Simulation summary

Task: estimate the harmonic transition-state theory on RPBE//rev-vdW-DF2 result for the reaction Mo(CH3NCH2)(N(CH3)2)3* → Mo(N(CH3)2)3* + CH3NCH2* on Si-terminated Mo3Si(110).
Answer: log10 of the forward rate constant in s⁻¹ at 200 °C 12.1, log10 of the forward rate constant in s⁻¹ at 300 °C 12.3, log10 of the forward rate constant in s⁻¹ at 400 °C 12.4 and log₁₀(k_−1/s⁻¹), reverse step, per site with θ = 1 for each reacting adsorbate, T = 300 °C 3.6

Q: What does harmonic transition-state theory on optB88-vdW//rev-vdW-DF2 give for the reaction CHNH2* → CNH2* + H* on Ir(111) (remark: the same calculation in rev-vdW-DF2 missed its lab check on barriers)?
A: The log10 of the forward rate constant in s⁻¹ at 200 °C is 5.7, the log10 of the forward rate constant in s⁻¹ at 300 °C is 7.2, the log10 of the forward rate constant in s⁻¹ at 400 °C is 8.3 and the log₁₀(k_−1/s⁻¹), reverse step, per site with θ = 1 for each reacting adsorbate, T = 300 °C is 2.4.

Q: What does harmonic transition-state theory on optB88-vdW//rev-vdW-DF2 give for H2O* + I* -> HI* + OH* on W (110) (remark: the same calculation in rev-vdW-DF2 missed its lab check on barriers)?
A: The log10 k_fwd (s⁻¹ per site, unit coverages) at 200 °C is 0.9, the log10 k_fwd (s⁻¹ per site, unit coverages) at 300 °C is 2.8, the log10 k_fwd (s⁻¹ per site, unit coverages) at 400 °C is 4.2 and the log₁₀(k_−1/s⁻¹), reverse step, per site with θ = 1 for each reacting adsorbate, T = 300 °C is 11.7.

Q: What does harmonic transition-state theory on r2SCAN+rVV10//rev-vdW-DF2 give for dissociation of adsorbed AlClI3 into AlClI2* and I* on Al-terminated Al3Ta(110) (remark: the same calculation in rev-vdW-DF2 missed its lab check on barriers; a bond is so stretched that an adsorbate may be little more than its pieces)?
A: The log10 of the forward rate constant in s⁻¹ at 200 °C is 11.8, the log10 of the forward rate constant in s⁻¹ at 300 °C is 11.9 and the log10 of the forward rate constant in s⁻¹ at 400 °C is 11.9.

Q: What does harmonic transition-state theory on r2SCAN+rVV10//rev-vdW-DF2 give for CH3* → CH2* + H* on CH3-precovered Rh(111) (6.0 CH3/nm²) (A = 1.01 nm²) (remark: the same calculation in rev-vdW-DF2 missed its lab check on clean surfaces' barriers; the search may have missed a lower arrangement of the layer; the slab's lower magnetic state isn't used)?
A: The log10 of the forward rate constant in s⁻¹ at 200 °C is 8.3, the log10 of the forward rate constant in s⁻¹ at 300 °C is 9.1, the log10 of the forward rate constant in s⁻¹ at 400 °C is 9.7 and the log₁₀(k_−1/s⁻¹), reverse step, per site with θ = 1 for each reacting adsorbate, T = 300 °C is 7.5.

Task: estimate the harmonic transition-state theory on optB88-vdW//rev-vdW-DF2 result for the surface reaction CHCHCHCHC* → CHCHCHC* + CH* on the Si termination of TiSi(210) indexed with b < c < a (remark: the same calculation in rev-vdW-DF2 missed its lab check on barriers; the barrier may be too low, as DFT didn't follow the whole path).
Answer: log10 of the forward rate constant in s⁻¹ at 200 °C 0.8, log10 of the forward rate constant in s⁻¹ at 300 °C 2.9, log10 of the forward rate constant in s⁻¹ at 400 °C 4.5 and log₁₀(k_−1/s⁻¹), reverse step, per site with θ = 1 for each reacting adsorbate, T = 300 °C 2.2

Q: What does harmonic transition-state theory on r2SCAN+rVV10//rev-vdW-DF2 give for MoNI2* dissociation to MoNI* and I* on the Mo/N termination of β-Mo2N(001) (remark: the same calculation in rev-vdW-DF2 missed its lab check on barriers; the saddle has no imaginary mode on a rigid slab)?
A: The log10 of the forward rate constant in s⁻¹ at 200 °C is 12.1, the log10 of the forward rate constant in s⁻¹ at 300 °C is 12.1, the log10 of the forward rate constant in s⁻¹ at 400 °C is 12.1 and the log₁₀(k_−1/s⁻¹), reverse step, per site with θ = 1 for each reacting adsorbate, T = 300 °C is 7.5.

Q: What does harmonic transition-state theory on RPBE//rev-vdW-DF2 give for the decomposition of surface-bound cyclopentadienyl into an adsorbed CCHCHCHCH ring and one hydrogen adatom on the silicon-terminated (111) face of CoSi2?
A: The log10 of the forward rate constant in s⁻¹ at 200 °C is 7.9, the log10 of the forward rate constant in s⁻¹ at 300 °C is 9.0, the log10 of the forward rate constant in s⁻¹ at 400 °C is 9.7 and the log₁₀(k_−1/s⁻¹), reverse step, per site with θ = 1 for each reacting adsorbate, T = 300 °C is 6.5.

Q: What does harmonic transition-state theory on optB88-vdW//rev-vdW-DF2 give for adsorbed HBr + adsorbed O → adsorbed OH + adsorbed Br over Mo(321) (remark: the same calculation in rev-vdW-DF2 missed its lab check on barriers)?
A: The log10 k_fwd (s⁻¹ per site, unit coverages) at 200 °C is 11.9, the log10 k_fwd (s⁻¹ per site, unit coverages) at 300 °C is 12.0, the log10 k_fwd (s⁻¹ per site, unit coverages) at 400 °C is 12.1 and the log₁₀(k_−1/s⁻¹), reverse step, per site with θ = 1 for each reacting adsorbate, T = 300 °C is -4.2.

Q: What does harmonic transition-state theory on rev-vdW-DF2 give for CCHCH(O)CHCHC* + O* -> CCHCHC(O)CHC* + OH* on Ru (10-15) (remark: this method missed its lab check on barriers; a much lower path may exist)?
A: The log10 k_fwd (s⁻¹ per site, unit coverages) at 200 °C is -8.7, the log10 k_fwd (s⁻¹ per site, unit coverages) at 300 °C is -4.8, the log10 k_fwd (s⁻¹ per site, unit coverages) at 400 °C is -2.0 and the log₁₀(k_−1/s⁻¹), reverse step, per site with θ = 1 for each reacting adsorbate, T = 300 °C is -8.4.

Task: estimate the harmonic transition-state theory on r2SCAN+rVV10//rev-vdW-DF2 result for the decomposition of chemisorbed or physisorbed CHNH2 to surface-bound CHNH and H on Al/Sc-terminated Al3Sc(111) (remark: the same calculation in rev-vdW-DF2 missed its lab check on barriers).
Answer: log10 of the forward rate constant in s⁻¹ at 200 °C 1.7, log10 of the forward rate constant in s⁻¹ at 300 °C 3.7, log10 of the forward rate constant in s⁻¹ at 400 °C 5.2 and log₁₀(k_−1/s⁻¹), reverse step, per site with θ = 1 for each reacting adsorbate, T = 300 °C 0.6

Q: What does harmonic transition-state theory on RPBE//rev-vdW-DF2 give for the reaction SiH2F2* → SiHF2* + H* on Mo/Si-terminated tetragonal MoSi2(110) (remark: it probably has a faster way to split)?
A: The log10 of the forward rate constant in s⁻¹ at 200 °C is 12.5, the log10 of the forward rate constant in s⁻¹ at 300 °C is 12.6, the log10 of the forward rate constant in s⁻¹ at 400 °C is 12.7, the log₁₀(k_−1/s⁻¹), reverse step, per site with θ = 1 for each reacting adsorbate, T = 300 °C is 12.1 and the common logarithm of the reaction probability per molecule striking the surface from the gas at 300 °C is 0.0.